Simulation summary

In-Zn-O in the amorphous phase (In:Zn at. ratio 5:1), In atom (bonded to 5 O; 3.31 Å from the defect) at an O vacancy holding two H (charge 0; as two H on metals; the missing O was bonded to 2 In and 1 Zn; nearest metals Zn at 1.9 Å, In at 2.2 Å, In at 2.4 Å, Zn at 3.2 Å and In at 3.4 Å); DFT (r2SCAN) (remark: not checked against measurements; a learned potential made the glass; the structure isn't a minimum in HSE06; with the core hole its sign may differ); initial-state In 1s binding-energy shift (relative to its element's mean in the defect-free film) 0.24 eV; initial-state In 1s binding-energy shift (relative to the same atom without the defect) 0.12 eV
amorphous InGaZnO_x (In/Ga/Zn molar ratio 1/1/2), In atom (bonded to 5 O; to 6 O without the defect; 3.17 Å from the defect) at interstitial H (charge -1; as H on metal; nearest metals Ga at 1.7 Å, Zn at 2.2 Å, In at 2.2 Å, Zn at 2.8 Å and In at 3.1 Å); DFT (r2SCAN) (remark: not checked against measurements; a learned potential made the glass; usually not the lowest form at this charge; without the cell's charged background, about 0.2 eV higher per unit of positive charge; with the core hole its sign may differ); initial-state In 1s binding-energy shift (relative to its element's mean in the defect-free film) 0.11 eV; initial-state In 1s binding-energy shift (relative to the same atom without the defect) 0.21 eV
In-Zn-O in the amorphous phase (In:Zn at. ratio 2:1), In atom (bonded to 6 O; 3.71 Å from the defect) at interstitial H (charge +1; as a hydroxyl; nearest metals Zn at 2.4 Å, In at 2.8 Å, In at 2.8 Å, In at 2.9 Å and In at 3.2 Å); DFT (r2SCAN) (remark: not checked against measurements; a learned potential made the glass; without the cell's charged background, about 0.2 eV higher per unit of positive charge; with the core hole its sign may differ); initial-state In 1s binding-energy shift (relative to its element's mean in the defect-free film) 0.35 eV; initial-state In 1s binding-energy shift (relative to the same atom without the defect) 0.01 eV
amorphous In2O3 (a-In2O3), In atom (bonded to 5 O; 3.70 Å from the defect) at interstitial H (charge +1; as a hydroxyl; nearest metals In at 2.4 Å, In at 2.7 Å, In at 2.8 Å, In at 2.9 Å and In at 3.7 Å); DFT (r2SCAN) (remark: not checked against measurements; a learned potential made the glass; without the cell's charged background, about 0.2 eV higher per unit of positive charge; with the core hole its sign may differ); initial-state In 1s binding-energy shift (relative to its element's mean in the defect-free film) 0.05 eV; initial-state In 1s binding-energy shift (relative to the same atom without the defect) 0.31 eV
amorphous InGaZnO_x (In/Ga/Zn molar ratio 5/1/3), In atom (bonded to 5 O; 3.66 Å from the defect) at interstitial H (charge -1; as H on metal; nearest metals In at 1.8 Å, In at 1.9 Å, Zn at 2.7 Å, Zn at 3.4 Å and In at 3.4 Å); DFT (r2SCAN) (remark: not checked against measurements; a learned potential made the glass; usually not the lowest form at this charge; includes a lasting rearrangement of the glass; without the cell's charged background, about 0.2 eV higher per unit of positive charge; with the core hole its sign may differ); initial-state In 1s binding-energy shift (relative to its element's mean in the defect-free film) 0.17 eV; initial-state In 1s binding-energy shift (relative to the same atom without the defect) 0.00 eV
amorphous InGaZnO_x (In/Ga/Zn molar ratio 5/1/6), In atom (neighbours O at 2.08, 2.11, 2.24, 2.26, 2.27 and 2.29 Å; nearest metal In at 3.07 Å; 2.6 Å from the defect) at interstitial H (charge +1; as a hydroxyl; nearest metals In at 2.4 Å, Zn at 2.5 Å, In at 2.6 Å, In at 2.7 Å and In at 3.0 Å); DFT (r2SCAN) (remark: not checked against measurements; a learned potential made the glass; without the cell's charged background, about 0.2 eV higher per unit of positive charge; with the core hole its sign may differ); initial-state In 1s binding-energy shift (relative to its element's mean in the defect-free film) 0.30 eV; initial-state In 1s binding-energy shift (relative to the same atom without the defect) 0.34 eV
In-Zn-O in the amorphous phase (In:Zn at. ratio 1:3), In atom (with a share of the trapped electrons; neighbours O at 2.14, 2.20, 2.21 and 2.38 Å; nearest metal Zn at 2.81 Å; 1.89 Å from the defect) at an O vacancy with one H 2.2 Å away (charge -1; as H on metal; the missing O was bonded to 1 In and 3 Zn; the metals nearest to the vacant site are Zn at 1.6 Å, In at 1.9 Å, Zn at 2.1 Å, Zn at 2.2 Å and Zn at 3.2 Å); DFT (r2SCAN) (remark: not checked against measurements; a learned potential made the glass; the structure isn't a minimum in HSE06; it may ionize in a larger cell; metals trap two of the electrons, and in HSE06 such forms are almost never as stable as charge +1; without the cell's charged background, about 0.2 eV higher per unit of positive charge; with the core hole its sign may differ); initial-state In 1s binding-energy shift (relative to its element's mean in the defect-free film) 0.21 eV; initial-state In 1s binding-energy shift (relative to the same atom without the defect) 0.10 eV
In-Zn-O in the amorphous phase (In:Zn at. ratio 1:1), In atom (bonded to 4 O; 3.92 Å from the defect) at an O vacancy holding one H (charge +1; as H on metal; the missing O was bonded to 3 In; nearest metals In at 1.9 Å, In at 2.3 Å, In at 2.6 Å, Zn at 3.3 Å and Zn at 3.3 Å); DFT (r2SCAN) (remark: not checked against measurements; a learned potential made the glass; includes a lasting rearrangement of the glass; without the cell's charged background, about 0.2 eV higher per unit of positive charge; with the core hole its sign may differ); initial-state In 1s binding-energy shift (relative to its element's mean in the defect-free film) 0.44 eV; initial-state In 1s binding-energy shift (relative to the same atom without the defect) -0.04 eV
amorphous InGaZnO4, In atom (bonded to 5 O; 2.91 Å from the defect) at an O vacancy holding one H (charge -1; as H on metal; the missing O was bonded to 3 In; nearest metals In at 1.7 Å, In at 1.8 Å, In at 2.2 Å, Zn at 3.1 Å and In at 3.2 Å); DFT (r2SCAN) (remark: not checked against measurements; a learned potential made the glass; it may ionize in a larger cell; metals trap two of the electrons, and in HSE06 such forms are almost never as stable as charge +1; without the cell's charged background, about 0.2 eV higher per unit of positive charge; with the core hole its sign may differ); initial-state In 1s binding-energy shift (relative to its element's mean in the defect-free film) -0.02 eV; initial-state In 1s binding-energy shift (relative to the same atom without the defect) -0.09 eV
amorphous In-Ga-Zn oxide (In:Ga:Zn = 2:1:1), In atom (bonded to 6 O; 2.56 Å from the defect) at interstitial H (charge +1; as a hydroxyl; nearest metals Zn at 2.5 Å, In at 2.6 Å, Zn at 2.7 Å, Ga at 2.9 Å and Zn at 2.9 Å); DFT (r2SCAN) (remark: not checked against measurements; a learned potential made the glass; includes a lasting rearrangement of the glass; without the cell's charged background, about 0.2 eV higher per unit of positive charge; with the core hole its sign may differ); initial-state In 1s binding-energy shift (relative to its element's mean in the defect-free film) 0.14 eV; initial-state In 1s binding-energy shift (relative to the same atom without the defect) 0.05 eV
In-Ga-O in the amorphous phase (In:Ga at. ratio 3:1), In atom (bonded to 7 O; to 6 O without the defect; 3.43 Å from the defect) at interstitial H (charge -1; as a hydroxyl; nearest metals Ga at 2.3 Å, In at 2.6 Å, In at 2.8 Å, Ga at 3.0 Å and In at 3.3 Å); DFT (r2SCAN) (remark: not checked against measurements; a learned potential made the glass; the structure isn't a minimum in HSE06; it may ionize in a larger cell; metals trap two of the electrons, and in HSE06 such forms are almost never as stable as charge +1; includes a lasting rearrangement of the glass; without the cell's charged background, about 0.2 eV higher per unit of positive charge; with the core hole its sign may differ); initial-state In 1s binding-energy shift (relative to its element's mean in the defect-free film) 0.11 eV; initial-state In 1s binding-energy shift (relative to the same atom without the defect) 0.05 eV
In-Ga-O in the amorphous phase (In:Ga at. ratio 1:5), In atom (bonded to 6 O; 3.69 Å from the defect) at interstitial H (charge -1; as H on metal; nearest metals Ga at 1.5 Å, In at 2.2 Å, Ga at 2.7 Å, Ga at 3.1 Å and Ga at 3.2 Å); DFT (r2SCAN) (remark: not checked against measurements; a learned potential made the glass; usually not the lowest form at this charge; without the cell's charged background, about 0.2 eV higher per unit of positive charge; with the core hole its sign may differ); initial-state In 1s binding-energy shift (relative to its element's mean in the defect-free film) -0.24 eV; initial-state In 1s binding-energy shift (relative to the same atom without the defect) -0.14 eV